Calculated properties

At the r2SCAN level, Zn2SnO4 (P4122) with W on 25% of the Sn sites (3.1×10²¹ cm⁻³) (periodic array of neutral dopants, at the undoped r2SCAN lattice, no spin-orbit coupling) (remark: not checked against measurements; dopant states pin the Fermi level, so the carrier count is an estimate) shows a magnetic moment per dopant atom of 1.93 μB, an atom-resolved magnetic moment M(W) of 1.48 μB and a spin magnetic moment on the atoms coordinating W of 0.08 μB.

At the BEEF-vdW on rescaled rev-vdW-DF2 geometries level, Ta in place of one Al atom in the top plane of the Al-terminated NiAl(100) surface (remark: the same calculation in rev-vdW-DF2 missed its lab check on pure metals; the clean slab may be magnetic) shows a substitutional formation energy E_form (Ta supplied by solid tantalum, Al removed to solid aluminum) of 1.58 eV.

According to PBEsol, Ba-doped rock-salt CaO (4 Ba replacing Ca in 16 formula units) (one quasi-random cell, stress-free, space group P1, pseudocubic axes a ≤ b ≤ c, single domain at 0 K and fixed strain) (remark: not checked against measurements) has a dielectric constant along a between fields of ±1 MV/cm of 27.2, an a-axis polarisation induced by a field of 1 MV/cm in the less polarisable sense of 2.29 μC/cm2, a dielectric energy density under 1 MV/cm applied in the less polarizable sense along a of 1.14 J/cm³, a ΔPa at E = 1 MV/cm (softer polarity) of 2.35 μC/cm2 and a capacitive energy density at an a-axis electric field of 1 MV/cm with the softer polarity of 1.17 J/cm³.

At the HSE06 on r2SCAN geometries level, a Ga atom (bonded to 4 O; 3.90 Å from the defect) at interstitial H (charge +1; as a hydroxyl; nearest metals Ga at 2.5 Å, Ga at 2.6 Å, Ga at 2.8 Å, Ga at 2.9 Å and In at 3.1 Å) in indium gallium oxide (amorphous, 1 In per 2 Ga) (remark: such values missed their lab check; a learned potential made the glass; includes a lasting rearrangement of the glass) shows a ⁷¹Ga quadrupolar coupling constant C_Q of 19.6 MHz.

At the r2SCAN on HSE06 geometries level, a Hg atom occupying a Sn lattice site in tetragonal rutile tin(IV) oxide (charge 0, spin 1, about D2h symmetry, nucleus: O with 3 Sn at 2.06 to 2.07 Å, 4.68 Å from the atom with the most spin, mean of 2 alike) shows a ¹⁷O quadrupole coupling constant of 6.50 MHz and an atomic spin population (Voronoi partitioning) of 0.029 electrons.

According to HSE06 (partly with r2SCAN force constants) + T-matrix and Boltzmann transport, a Cr atom occupying an Al lattice site in zinc-blende aluminium arsenide (charge -1, 4 unpaired electrons, no free-carrier scattering, 1e20 defects/cm³) (remark: the same calculation in r2SCAN missed its lab check on dopants that give free carriers; the defect's scattering is probably a little low; leaves out scattering by the defect's spin or reorientation; from a small supercell, whose images affect the defect strongly; the force constants are rough) has an average defect scattering rate of 0.5 THz phonons from the force-constant difference alone of 0.45 ns⁻¹, an average defect scattering rate of 1 THz phonons from the force-constant difference alone of 23 ns⁻¹, an average defect scattering rate of 1.5 THz phonons from the force-constant difference alone of 170 ns⁻¹, an average defect scattering rate of 2 THz phonons from the force-constant difference alone of 130 ns⁻¹, an average defect scattering rate of 3 THz phonons from the force-constant difference alone of 77 ns⁻¹ and an average defect scattering rate of 4 THz phonons from the force-constant difference alone of 61 ns⁻¹.

According to one-shot HSE06 on r2SCAN+rVV10 orbitals and geometries, a freestanding (001)-oriented tetragonal HfO2 (P42/nmc) thin film with a thickness of 2 cation layers (indexed on a 3.6 × 3.6 × 5.2 Å cell, with 2 H2O taken up on each face per 25 Å² cell) (remark: the same calculation in r2SCAN+rVV10 missed its lab check; it may have no barrier to the lower form; the bare film was held to its symmetry; only metastable) has an integral adsorption energy per H2O, starting from the uncovered film (negative for exothermic uptake) of -0.852 eV.

According to r2SCAN+rVV10, ZrCl4 adsorbed on bare Si(111), with adatoms and rest atoms (2×2) (coverage 0.65 per nm², intact) (remark: this method missed its lab check; partly dissociated, with a bond stretched by over 18%; at best metastable, as a reacted form is lower in r2SCAN+rVV10) has an E_ads (negative for stable adsorption) of -1.32 eV.